Simulation summary

The reaction MoOF4 → MoOF3* + F* at a full inhibitor layer of acetic acid (bound by AcOH + OH* → C2H3O2* + H2O; 3.4 per nm²), less one molecule per cell, on amorphous SiO₂ film surface with an areal OH density of 4.1/nm² (supercell area 1.45 nm², p_gas = 10 Pa) was studied in transition-state theory on ωB97M-V//r²SCAN+rVV10 (remark: not checked against measurements; one patch of a glass that a learned potential made; the product can fall back, so it assumes a further step that takes 1 s; the slab has a lower form; with estimated vibrations), where its log10 of the site-normalized net reaction rate in s⁻¹ at 250 °C, with competing channels neglected equals -15.4, its log10 of the site-normalized net reaction rate in s⁻¹ at 400 °C, with competing channels neglected equals -15.1 and its log10 of the site-normalized net reaction rate in s⁻¹ at 550 °C, with competing channels neglected equals -14.9.